{"compound": "Y2CuZnAs2O2", "space_group": "P-4m2", "method": "DFT-r2SCAN", "electronic density of states near the Fermi level (within about 0.2 eV) [states/eV per atom]": 0.181}
{"compound": "Cd3SSeTe", "space_group": "Imm2", "method": "DFT-PBEsol", "remark": "without LO-TO splitting", "highest phonon wavenumber at q = 0 (without LO–TO splitting) [cm⁻¹]": 246}
{"compound": "Sn3C", "space_group": "R-3m", "method": "DFT-PBEsol", "remark": "doubtful", "mean magnitude of the group velocity on the Fermi surface [10⁵ m/s]": 9.767}
{"compound": "BaAgO2", "space_group": "P4/mmm", "method": "DFT (LDA)", "heat of formation [eV atom⁻¹]": -1.8}